Calculated properties

[r2SCAN+rVV10] bare amorphous InGaZnO4, Ga atom (in C2H6Ga; bonded to 2 C, and to 2 O of the surface) of reacted GaMe3 (split into C2H6Ga (on O) and CH3 (on Ga)), coverage 0.86 per nm² (remark: one small patch, and a learned potential made the glass; other products may be lower): shortest bond length Ga-C = 1.96 Å, longest bond length Ga-C = 1.97 Å, shortest bond length Ga-O (to the surface) = 1.93 Å, longest bond length Ga-O (to the surface) = 1.99 Å, height above the adsorbate-free surface's top heavy atom = 0.1 Å
[r2SCAN+rVV10] a-Al₂O₃ (7.2 OH/nm²), Ga atom (bonded to 3 C, and to O of the surface) of intact adsorbed GaMe3, θ = 0.90 nm⁻² (remark: one small patch, and a learned potential made the glass; the surface is metastable, as it has a lower form; a bond of the surface opens): shortest bond length Ga-C = 1.97 Å, longest bond length Ga-C = 1.99 Å, bond length Ga-O (to the surface) = 2.06 Å, height above the adsorbate-free surface's top heavy atom = 1.1 Å
[r2SCAN+rVV10] silicon (100) surface in the 2×1 reconstruction with one fluorine atom bonded to each dimer atom, Ga atom (in C4H10Ga; bonded to 2 C, and to F of the surface) of reacted GaEt3 (split into C4H10FGa (with F from the slab, with no bond to the surface) and C2H5 (on Si)), θ = 0.85 nm⁻² (remark: other products may be lower): shortest bond length Ga-C = 1.94 Å, longest bond length Ga-C = 1.95 Å, bond length Ga-F (to the surface) = 1.86 Å, height above the adsorbate-free surface's top heavy atom = 0.8 Å
[r2SCAN+rVV10] hydroxylated wurtzite ZnO(0001) (5.6 bridging OH/nm²), Ga atom (in C4H10Ga; bonded to 2 C, and to 2 O of the surface) of the adsorbed product of the step O-H* + GaEt3 → O-GaEt2* + C2H6, θ = 0.92 nm⁻² (remark: the slab has an unscreened polarization field; the product may have lower forms): shortest bond length Ga-C = 1.98 Å, longest bond length Ga-C = 1.99 Å, shortest bond length Ga-O (to the surface) = 1.89 Å, longest bond length Ga-O (to the surface) = 1.97 Å, height above the adsorbate-free surface's top heavy atom = 1.4 Å